{"formula": "adsorbate-free Ni(111)", "case": "surface Ni atom (bonded to H and 9 Ni; level with the adsorbate-free surface's top heavy atom; one of 4 alike) beside the adsorbed product of the step H2 → H* + H* (H2 dissociates at a bond to H), coverage 1.20 per nm²", "xc": "r²SCAN on r²SCAN+rVV10 geometries", "remark": "the product may have lower forms", "ground-state Bader charge of Ni [e]": 0.04, "final-state Bader charge of Ni, including the core-hole charge [e]": 0.20, "local spin magnetic moment on Ni in the ground state [μB]": 0.62, "Ni local magnetic moment (spin part, with core hole) [μB]": -0.04}
{"formula": "TaN", "sg": "P-62m", "case": "Ni migration by the interstitial mechanism", "xc": "r2SCAN", "QB(Ni, TS) from Bader charge analysis [e]": -0.23, "μ(Ni) at the transition state [μB]": 0, "relaxation volume ΔV_rel at the transition state [Å^3]": 14.0, "closest Ni-N contact in the saddle-point configuration [Å]": 1.78, "closest Ni-Ta contact in the saddle-point configuration [Å]": 2.09}
{"formula": "titanium disilicide (TiSi2)", "sg": "Cmcm", "case": "Ni diffusing by the vacancy mechanism, on Si's site, paired with a vacancy of Si, axes a < c < b", "xc": "r2SCAN", "QTAIM charge of Ni in the ground-state configuration [e]": -0.53, "magnetic moment of Ni in the lowest-energy state [μB]": 0, "defect-induced volume change upon relaxation, lowest-energy state [Å^3]": -6.9, "closest Ni-Si contact in the lowest-energy structure [Å]": 2.38, "closest Ni-Ti contact in the lowest-energy structure [Å]": 2.64}
{"formula": "an extra Ni atom in amorphous As2Se3", "case": "charge +1, mean over cells", "xc": "r2SCAN", "remark": "a learned potential made the glass; the guest binds to a flaw of the glass in some cells", "q_Bader(Ni) at the starting point of migration [e]": 0.46, "total spin magnetic moment at the initial NEB endpoint [μB]": 1, "closest-atom distance from Ni at the starting site for migration [Å]": 2.33, "host strain energy at the start of the migration path [eV]": 0.94}
{"formula": "iridium (Ir)", "sg": "Fm-3m", "case": "brittle cleavage along a (111) sheet of Ni solutes occupying Ir lattice sites, 3.91 Ni per nm² or 1 per 4 primitive cells of the plane, neutral cell, cut between atomic planes 2.22 Å apart, with Ni on the relaxed surface after cleaving", "xc": "r2SCAN", "remark": "r2SCAN probably overstates the clean faces' magnetism", "Bader charge on Ni [e]": 0.40, "minimum Ni-Ir distance [Å]": 2.674, "z(Ni) − z(topmost host atom) [Å]": 0.02, "atomic magnetic moment of nickel [μB]": 1.00}
{"formula": "an extra Ni atom in borosilicate glass with four B to 15 Si", "case": "charge 0, mean over cells", "xc": "r2SCAN", "remark": "the glass is a bond-switching model", "Bader charge of Ni at the migration saddle point [e]": 0.20, "total magnetisation at the diffusion saddle point [μB]": 0.0, "d_min(Ni–X), X = any atom, migration saddle point [Å]": 1.90, "distortion energy of the amorphous matrix at the saddle point for migration [eV]": 1.11}